Calculated properties

HSE predicts that a Hf atom (bonded to 8 O at 2.08 to 2.46 Å; 2.1 Å into the amorphous HfO2 from the SiO2/HfO2 interface nearest the channel's upper face) in a stack of HfO2/SiO2/(001) Si heterostructure (remark: one small model of the interface) has a ground-state IAO charge of Hf of 1.54 e.